Computed values

Hf3Co2Cu in P4/mmm; DFT-HSE06; computed bandgap energy 0.00 eV
hexagonal PbMnSc in P6_3/mmc; MS-PBEl; computed bandgap energy 0.00 eV
hexagonal MgBaOPo in P6_3mc, +2% biaxial strain in the (0001) plane; DFT-PBEsol; computed bandgap energy 1.82 eV
monoclinic BiPTe2I2 in Pm; rMGGAC; computed bandgap energy 1.03 eV
hexagonal Ga2TeS in P6_3mc, at 4 GPa; DD-r²SCANH; computed bandgap energy 1.29 eV
TiNbRu4Al2 in P4/mmm; DFT-r2SCAN; computed bandgap energy 0.00 eV
orthorhombic PdNb2 in Fmmm, +0.5% biaxial strain in the (100) plane; DFT-HSE06; computed bandgap energy 0.00 eV
tetragonal Ru2W2Ta in I4/mmm; DFT-HSE06; computed bandgap energy 0.00 eV